r2SCAN+rVV10 run on BiSc(BO3)2 [R-3] finished: formation energy = -2.68 eV per atom
r2SCAN+rVV10 run on orthorhombic copper mercury aluminum telluride (CuHg2AlTe4) [Pmn21, orthorhombic] finished: formation energy = -0.27 eV per atom
HSEsol run on tetragonal Zn8VSi7Sb16 [I-4, tetragonal], no spin finished: formation energy = 0.04 eV per atom
r2SCANh run on rhombohedral lanthanum scandium indium sulfide (LaSc7In24S48) [R3, rhombohedral] finished: formation energy = -1.12 eV per atom
r2SCANh run on monoclinic ordered Sn0.5Ge0.5Te [Pm, monoclinic] finished: formation energy = -0.12 eV per atom
r2SCAN run on tetragonal BaPd2Zn2 intermetallic [I4/mmm, tetragonal] finished: formation energy = -0.53 eV per atom
r2SCAN run on monoclinic lithium titanium oxide (LiTi2O4) [C2/m, monoclinic] finished: formation energy = -3.06 eV per atom
r2SCAN+rVV10 run on orthorhombic LiSbSe2 [Pnma, orthorhombic] finished: formation energy = -0.71 eV per atom
r2SCAN run on ZrTiAg [P4/nmm] finished: formation energy = -0.06 eV per atom
r2SCAN run on orthorhombic yttrium molybdenum nitride (YMoN2) [Pnma, orthorhombic] finished: formation energy = -1.31 eV per atom
r2SCAN run on tetragonal dysprosium nickel silicide (DyNi2Si2) [I4/mmm, tetragonal] finished: formation energy = -0.89 eV per atom
r2SCAN run on triclinic CdAg2GeTe3Se [P1, triclinic] finished: formation energy = -0.25 eV per atom
r2SCAN run on hexagonal palladium tin antimonide (Pd2SnSb) [P-6m2, hexagonal] finished: formation energy = -0.47 eV per atom
r2SCAN+rVV10 run on ScZrBi [I4/mmm] finished: formation energy = -0.60 eV per atom
r2SCAN run on tetragonal magnesium beryllium telluride (MgBeTe2) [I-42d, tetragonal] finished: formation energy = -0.72 eV per atom
r2SCAN run on hexagonal ScRuSn intermetallic [P-62m, hexagonal] finished: formation energy = -0.57 eV per atom